- Al-for-Si substitution at the β-Si3N4(0001)/Si-terminated CoSi2(111) CSL interface, 1 solute per 0.49 nm², 4:1 surface unit cell match, twist angle 0°, Si3N4 strain -1.2% and -1.2%: r2SCAN (remark: not checked against measurements; an idealized interface, with no sites tried inside the Si3N4; depends on the coverage, as the cell is narrow; the fracture surfaces are metastable; holds only for this coverage, as the guest rebuilds the face; includes a transfer of charge that parted faces wouldn't have) energy of segregation to the Si3N4 free surface created by fracture, from a substitutional site in bulk CoSi2 (negative if exothermic) -0.41 eV